According to HSE, a neutral oxygen vacancy defect (next to 2 Fe) in Pb₃Fe₂TaO₉ (#164) (periodic cell with 30 atoms) has a N(E) within ~0.4 eV of E_F of 0.000 states/eV per atom, a total spin moment m_s of the cell of 20 μ_B and a largest local spin magnetic moment μ_spin of 4.173 μ_B.
At the GGA-PBEsol level, a niobium substitutional on silicon in CaF2-type cobalt disilicide (substituted fraction x = 1/16) shows a N(E) within ~0.4 eV of E_F of 0.385 states/eV per atom.
At the r²SCAN level, Ca₂C₃ (#58) shows a formation energy per atom of -0.32 eV atom⁻¹.
At the r²SCAN level, HfK₂H₆ (#189) shows an atomic volume of 12.5 Å³ per atom.
At the r2SCAN+D3(BJ)-ATM level, Al₂Ca₄N (#141) shows an atomic volume of 23.5 Å³ per atom.
According to r²SCAN, a neutral antimony vacancy defect (site 5 of 8) in Al₃In₅Sb₈ (#8) (periodic cell with 48 atoms) has a calculated energy separation between the highest filled and lowest empty states of 0.000 eV.
According to r2SCAN+SOC, a phosphorus substitutional on arsenic (next to 6 Cr and 3 Pd) in PdCrAs (#189) (dopant: P, 16.7%) has a N(E) within ~0.4 eV of E_F of 0.244 states/eV per atom, a total spin moment m_s of the cell of 18.93 μ_B, a largest local spin magnetic moment μ_spin of 3.311 μ_B and a maximum on-site orbital magnetic moment (absolute value) of 0.013 μ_B.
At the PET-MAD-S 1.6 (machine-learned potential) level, a neutral tellurium vacancy defect (next to 2 Be and 2 Zn) in Zn₆BeS₄Te₃ (#8) (28-site supercell, all Δμ = 0 relative to the elemental phases) shows a defect formation enthalpy ΔH_f of 3.39 eV.
According to r²SCAN, Tl substituting for In in MgIn2Bi (P4/mmm) (1 in 16) has a unit-cell parameter c of 5.501 angstrom, a ⟨d⟩ from the doped site to its 12 NNs of 3.477 angstrom and a relative change in volume per atom of 0.565 %.
At the DFT-LDA level, a vanadium substitutional on titanium in W₂Ti (#227) (substituted fraction x = 1/8) shows a N(E) within ~0.4 eV of E_F of 0.587 states/eV per atom.
According to MACE-MPA-0 (machine-learned potential), a palladium substitutional on gallium in chalcopyrite copper gallium telluride (substituted fraction x = 1/10) has a ΔE_sub of 0.83 eV.
According to GGA-PBEsol, the (110) surface of MgRh5Zn4 (P4/mmm) (4.2 Å film) has a work function of 4.65 eV.
According to WC, an antimony substitutional on tantalum in a sheet of W₂TaS₄Se₂ (substituted fraction x = 1/5) has a N(E) within ~0.4 eV of E_F of 0.252 states/eV per atom.
According to PET-OMAD-S (machine-learned potential), Zn₂AgAu₂Ca (#164) has a formation energy per atom of -0.41 eV atom⁻¹.
At the AM05 level, a rhenium substitutional on germanium in half-Heusler PtTiGe (#216) (substituted fraction x = 1/8) (remark: doubtful: it includes the strain energy of another functional's geometry) shows a ΔE_sub of 4.92 eV.
According to rVV10, RhPCl2 (P3m1) has a single-crystal elastic constant C13 of 17.24 GPa, a single-crystal elastic constant C33 of 54.46 GPa, a single-crystal elastic constant C44 of 8.89 GPa and a ν_VRH of 0.304.
At the HSE level, NiFeLa₄O₈ (#12) shows a largest local spin magnetic moment μ_spin of 3.536 μ_B.
According to r2SCAN+D3(BJ), Hf2ZrSn2Se10 (P-3m1) has a length of lattice vector a of 3.786 angstrom and a unit-cell parameter c of 31.09 angstrom.
At the PET-OMat-S (machine-learned potential) level, Ga₃AlZnPd₃Sr₂ (#8) shows an atomic volume of 20.7 Å³ per atom.
According to r2SCAN+rVV10, a neutral nickel vacancy defect in NiTeO₄ (#74) (periodic cell with 24 atoms) (remark: not the ground state) has a total spin moment m_s of the cell of 4 μ_B and a largest local spin magnetic moment μ_spin of 1.668 μ_B.
At the r2SCAN+SOC level, Ta substituting for Ir (13-fold site) in Ir3Si (I4/mcm) (1 in 24) (remark: doubtful: it includes the strain energy of another functional's geometry) shows a ΔE_sub of -1.23 eV.
At the HSE level, a (0 1 0)-oriented surface of Cd₂Tl₃I₇ (#55) (7.4 Å thick film) shows an ionization potential of 6.33 eV.
According to r²SCAN, a (1 0 0)-oriented surface of Pd₄PtMg (#65) (3.9 Å thick film) has a specific surface energy of 1.73 J m⁻².
At the GGA-PBEsol level, a (1 1 0)-oriented surface of holmium antimonide (#225) (4.3 Å thick film) shows an ionization potential of 4.24 eV.
At the r2SCAN+rVV10 level, CrMo₂W (#99) shows a formation energy per atom of 0.11 eV atom⁻¹.
According to mBEEF, a neutral germanium vacancy defect in Cu₃Mg₂Ge (#166) (24-site supercell, all Δμ = 0 relative to the elemental phases) (remark: doubtful: it includes the strain energy of another functional's geometry) has a defect formation enthalpy ΔH_f of 1.61 eV.
According to r²SCAN, Si substituting for B (site 2 of 2) in Ba5B4O10F2 (C2/c) (1 in 8) (remark: doubtful: the cell isn't fully relaxed) has a calculated width of the largest electronic gap close to E_F of 2.048 eV and a calculated energy separation between the highest filled and lowest empty states of 2.048 eV.
According to r²SCAN, a (001)-oriented film of MgCaS₂ (thickness: approx. 8 Å, indexing: ordered cell, substitution: Cd for outermost Mg) has a calculated bandgap of 2.82 eV.
At the r2SCAN+rVV10 level, a (1 0 0)-oriented surface of Mn₄ScP₂ (#136) (13.5 Å thick film) (remark: doubtful) shows a calculated bandgap of 0.00 eV.
At the GAM level, a (100) film of WCo2Ni (about 9 Å thick ({110} on the underlying tetragonal axes), with Fe for the outermost Co) shows a magnetic moment per atom of 0.68 Bohr magnetons per atom.
At the HSE level, MnMg₂IBr₅ (#8) shows a magnetic moment per atom of 0.56 Bohr magnetons per atom.
According to r²SCAN, BiAlPt₂Hf₂ (#122) has a mass density of 12.93 g/cm³, an avg. NN distance r_NN of 2.664 angstrom, a length of lattice vector a of 6.327 angstrom, a unit-cell parameter c of 12.61 angstrom and an average distance from Hf to its 10 nearest neighbors of 2.992 angstrom.